Calculated properties

Au3TaTe4 (P-43m, no. 215), temperature: 300, bands: hse06, carriers: electrons, doping: 19 by AMSET without the carriers' screening of phonons (r2SCAN's bands fitted to HSE06's, with spin-orbit coupling) => Seebeck coefficient calculated with AMSET at 300 K and an electron concentration of 10¹⁹ cm⁻³ -548 μV/K, AMSET-calculated power factor (PF) at 300 K, maximised over electron concentration 27.6 μW/(cm K²), peak n-type ZT at 300 K with an assumed lattice thermal conductivity 0.64
ZrSeS (P3m1, no. 156), temperature: 300, bands: hse06, carriers: electrons, doping: 19 by AMSET (r2SCAN's bands fitted to HSE06's, with spin-orbit coupling) => Seebeck coefficient calculated with AMSET at 300 K and an electron concentration of 10¹⁹ cm⁻³ -341 μV/K, AMSET-calculated power factor (PF) at 300 K, maximised over electron concentration 33.2 μW/(cm K²), peak n-type ZT at 300 K with an assumed lattice thermal conductivity 0.59
Ba2HgCdTe4 (P21/m, no. 11), temperature: 300, bands: hse06, carriers: electrons, doping: 19 by AMSET (r2SCAN's bands fitted to HSE06's, with spin-orbit coupling) => Seebeck coefficient calculated with AMSET at 300 K and an electron concentration of 10¹⁹ cm⁻³ -195 μV/K
Ca2GeO4 (Pnma) by AMSET (r2SCAN's bands fitted to HSE06's, with spin-orbit coupling) => Seebeck coefficient calculated with AMSET at 300 K and an electron concentration of 10¹⁹ cm⁻³ -171 μV/K, electrical conductivity σ calculated with AMSET for 10¹⁹ cm⁻³ electron doping at 300 K 90 S/cm, Fröhlich scattering rate for electrons in the pristine material at 300 K 58.6 per ps, POP share of the total electron scattering rate at 300 K (pure crystal) 100 %